Simulation summary

SevenNet-0 (machine-learned potential) run on Sc6Sn2C in Fm-3m finished: isotropic aggregate VP = 4.328 km s⁻¹, polycrystalline transverse sound velocity = 1.590 km s⁻¹, ΘD (elastic) = 197.1 K
PET-OMat-S (machine-learned potential) run on Nb₆IrAl in Pm3̄ finished: isotropic aggregate VP = 5.529 km s⁻¹, polycrystalline transverse sound velocity = 2.919 km s⁻¹, ΘD (elastic) = 374.2 K
PET-OMat-S (machine-learned potential) run on TaVMoIr in F4̄3m finished: isotropic aggregate VP = 5.094 km s⁻¹, polycrystalline transverse sound velocity = 2.582 km s⁻¹, ΘD (elastic) = 346.5 K
PBEsol run on Rh₄SbAs₃Se₄ in R3 finished: isotropic aggregate VP = 5.564 km s⁻¹, polycrystalline transverse sound velocity = 3.173 km s⁻¹, ΘD (elastic) = 401.5 K
PBEsol run on Mo5WH6 in P-62m finished: isotropic aggregate VP = 6.809 km s⁻¹, polycrystalline transverse sound velocity = 3.865 km s⁻¹, ΘD (elastic) = 624.5 K
r2SCAN run on Ta₂WN₃ in R32 finished: isotropic aggregate VP = 6.560 km s⁻¹, polycrystalline transverse sound velocity = 3.748 km s⁻¹, ΘD (elastic) = 564.2 K
MACE-MPA-0 (machine-learned potential) run on In₂MnZnF₆ in Fm3̄m finished: isotropic aggregate VP = 4.587 km s⁻¹, polycrystalline transverse sound velocity = 2.360 km s⁻¹, ΘD (elastic) = 315.1 K
PBEsol run on TiTa₂Mo₃ in Cmm2 finished: isotropic aggregate VP = 5.133 km s⁻¹, polycrystalline transverse sound velocity = 2.485 km s⁻¹, ΘD (elastic) = 328.8 K
PBEsol run on Ir2As2TeSe in P21 finished: isotropic aggregate VP = 5.188 km s⁻¹, polycrystalline transverse sound velocity = 2.996 km s⁻¹, ΘD (elastic) = 374.0 K
PBEsol+D3(BJ)-ATM run on KNaYScTe₄ in P2/m finished: isotropic aggregate VP = 3.647 km s⁻¹, polycrystalline transverse sound velocity = 2.094 km s⁻¹, ΘD (elastic) = 223.1 K
PBEsol run on Re₉CN₂ in P6̄2m finished: isotropic aggregate VP = 6.143 km s⁻¹, polycrystalline transverse sound velocity = 3.499 km s⁻¹, ΘD (elastic) = 503.9 K
PBEsol run on Mo₆GaGe in Pm3̄ finished: isotropic aggregate VP = 6.511 km s⁻¹, polycrystalline transverse sound velocity = 3.585 km s⁻¹, ΘD (elastic) = 484.3 K
PET-OMAD-S (machine-learned potential) run on NbIrPb in F-43m finished: isotropic aggregate VP = 4.110 km s⁻¹, polycrystalline transverse sound velocity = 1.769 km s⁻¹, ΘD (elastic) = 217.4 K
PBEsol run on NaAgCd₄Ga₂Se₈ in Pm finished: isotropic aggregate VP = 3.592 km s⁻¹, polycrystalline transverse sound velocity = 1.644 km s⁻¹, ΘD (elastic) = 184.2 K
PET-MAD-S 1.6 (machine-learned potential) run on MgScPtZn in F4̄3m finished: isotropic aggregate VP = 4.303 km s⁻¹, polycrystalline transverse sound velocity = 2.220 km s⁻¹, ΘD (elastic) = 288.5 K
PBEsol run on Zn₂Cd₂SSe₂Te in Amm2 finished: isotropic aggregate VP = 3.891 km s⁻¹, polycrystalline transverse sound velocity = 1.927 km s⁻¹, ΘD (elastic) = 218.4 K
PBEsol run on Ga₂AlP₂As in Imm2 finished: isotropic aggregate VP = 5.998 km s⁻¹, polycrystalline transverse sound velocity = 3.446 km s⁻¹, ΘD (elastic) = 412.9 K
PET-OMat-S (machine-learned potential) run on Mo₆RhAg in Pm3̄ finished: isotropic aggregate VP = 5.440 km s⁻¹, polycrystalline transverse sound velocity = 2.474 km s⁻¹, ΘD (elastic) = 331.6 K
PBEsol run on Mo₄IrRh₃ in I4/mmm finished: isotropic aggregate VP = 6.469 km s⁻¹, polycrystalline transverse sound velocity = 3.649 km s⁻¹, ΘD (elastic) = 497.6 K
MACE-MPA-0 (machine-learned potential) run on KYRuH₆ in F4̄3m finished: isotropic aggregate VP = 5.091 km s⁻¹, polycrystalline transverse sound velocity = 2.825 km s⁻¹, ΘD (elastic) = 423.5 K
PBEsol run on BaPt₄Au in P6̄m2 finished: isotropic aggregate VP = 3.981 km s⁻¹, polycrystalline transverse sound velocity = 2.082 km s⁻¹, ΘD (elastic) = 258.5 K
PBEsol run on Au₂Al₂SeS₃ in P1 finished: isotropic aggregate VP = 4.310 km s⁻¹, polycrystalline transverse sound velocity = 2.269 km s⁻¹, ΘD (elastic) = 281.6 K
LDA run on CuSbSn in F-43m finished: isotropic aggregate VP = 3.645 km s⁻¹, polycrystalline transverse sound velocity = 1.420 km s⁻¹, ΘD (elastic) = 171.5 K
PBEsol run on Y₂CoRu₃P₄ in C222 finished: isotropic aggregate VP = 6.511 km s⁻¹, polycrystalline transverse sound velocity = 3.732 km s⁻¹, ΘD (elastic) = 503.1 K
SevenNet-l3i5 (machine-learned potential) run on ScNi2Pb in Fm-3m finished: isotropic aggregate VP = 3.823 km s⁻¹, polycrystalline transverse sound velocity = 1.822 km s⁻¹, ΘD (elastic) = 243.4 K
PET-OMAD-S (machine-learned potential) run on InGaAl₂Sb₃As in Cm finished: isotropic aggregate VP = 4.165 km s⁻¹, polycrystalline transverse sound velocity = 2.297 km s⁻¹, ΘD (elastic) = 249.1 K
r2SCAN run on Ba₂MgCdPt₄In₂ in C222 finished: isotropic aggregate VP = 3.312 km s⁻¹, polycrystalline transverse sound velocity = 1.496 km s⁻¹, ΘD (elastic) = 174.8 K
PET-OMAD-S (machine-learned potential) run on Cu₆Ga₂N in Fm3̄m finished: isotropic aggregate VP = 4.591 km s⁻¹, polycrystalline transverse sound velocity = 1.922 km s⁻¹, ΘD (elastic) = 284.0 K
BEEF-vdW run on HfCo₂Au in P4/mmm finished: isotropic aggregate VP = 4.645 km s⁻¹, polycrystalline transverse sound velocity = 2.620 km s⁻¹, ΘD (elastic) = 355.3 K
MACE-MPA-0 (machine-learned potential) run on Zr₆PtPd in Pm3̄ finished: isotropic aggregate VP = 4.452 km s⁻¹, polycrystalline transverse sound velocity = 1.847 km s⁻¹, ΘD (elastic) = 227.5 K
PBEsol run on Ca4SeSF4 in Cmmm finished: isotropic aggregate VP = 5.379 km s⁻¹, polycrystalline transverse sound velocity = 2.704 km s⁻¹, ΘD (elastic) = 353.7 K
SevenNet-l3i5 (machine-learned potential) run on AlGa2BSb3As in Pm finished: isotropic aggregate VP = 3.914 km s⁻¹, polycrystalline transverse sound velocity = 2.012 km s⁻¹, ΘD (elastic) = 229.3 K